Computed values

WSeTe, 2D form by vdW-DF (remark: doubtful: it includes the strain energy of another functional's geometry) -> ΔHf 0.00 eV per atom
Sb2Se2Te, 2D form, two layers, turned 180°, Se over Sb by PBE+D3 -> theoretical Eg (direct) 0.533 eV